First-principles data

| Formula | Space group | System | Theory | Remark | Result |
|---|---|---|---|---|---|
| monoclinic Y2(CN2)3 | No. 12 | Ni_i | DFT (r2SCAN) | - | Ni binding energy (one added atom) -2.11 eV; excess volume of the cell with one added Ni atom over the pristine cell 5.6 Å3; difference in total cell magnetic moment (with minus without one interstitial Ni atom) 0.00 μB |
| orthorhombic Ti3N2 | No. 71 | (103) face | DFT (r2SCAN) | - | surface energy per unit area 1.79 J/m² |
| orthorhombic PrGeBi | No. 63 | (111) face | r2SCAN+rVV10 | - | surface energy per unit area 0.88 J/m² |
| trigonal Fe7Ni2 | No. 164 | - | DFT (r2SCAN) | - | formation energy of the most stable exchange antisite pair -0.05 eV |
| beta-CdP2 | No. 96 | Ni_i | DFT (r2SCAN) | with the framework broken | Ni binding energy (one added atom) -0.71 eV |
| Ca8Mn8ZrSi7O32 | Cm | - | hybrid DFT (HSE06) | - | largest site-resolved magnetic moment 4.27 μB; μ_0M_s 0.00 T; energy by which FM order is favored over the best competing order -9 meV per magnetic atom |
| K2Si2O5 | C2/c | (201) surface | DFT (r2SCAN) | - | surface energy per unit area 0.72 J/m² |
| monoclinic Ca5Si2N6 | No. 15 | - | hybrid DFT (HSE06) | - | calculated electronic band gap 3.39 eV |
| monoclinic Sc2CuSi | No. 11 | - | DFT (r2SCAN) | - | formation enthalpy -0.58 eV/atom |
| In8Mo12O47 | P1 | - | DFT (r2SCAN) | - | V/N 18.2 Å³/atom |
| tetragonal LiCuIn4 | No. 140 | (001) face | DFT (r2SCAN) | - | surface energy per unit area 0.52 J/m² |
| tetragonal Cd2SiS4 | No. 121 | (101) face | DFT (r2SCAN) | - | VBM depth below vacuum 6.57 eV |